First-principles data

## C (space group Fd-3m), S on C's site next to interstitial C, charge +1, spin 1/2, about C1 symmetry
r2SCAN on HSE06 geometries results
net spin magnetization summed over all C sites: 0.99 electrons
net spin magnetization summed over all S sites: 0.01 electrons

## bixbyite indium oxide (space group Ia-3, no. 206), carbon replacing oxygen (C_O), spin-1/2 center with charge +3 and roughly C1 symmetry
DD-PBE0 on HSE06 geometries results
remark: this charge is never the stable one
net spin magnetization summed over all C sites: 0.07 electrons
net spin magnetization summed over all In sites: 0.51 electrons
net spin magnetization summed over all O sites: 0.43 electrons

## 4H-silicon carbide, silicon–titanium complex (Si_C–Ti_Si), 4H, charge state +1, spin 1/2, kk configuration on C and Si sites, near-C3v point group
DD-PBE0 on HSE06 geometries results
net spin magnetization summed over all C sites: 0.31 electrons
net spin magnetization summed over all Si sites: 0.49 electrons
net spin magnetization summed over all Ti sites: 0.20 electrons

## baddeleyite (zirconia), carbon–gallium complex (C_O–Ga_Zr), 0 charge state, spin-1/2, at the O site with 3 Zr neighbors at an average distance of 2.09 Å, near-C1 symmetry
HSE06 results
remark: this charge is never the stable one
net spin magnetization summed over all C sites: 0.73 electrons
net spin magnetization summed over all Ga sites: 0.01 electrons
net spin magnetization summed over all O sites: 0.21 electrons
net spin magnetization summed over all Zr sites: 0.06 electrons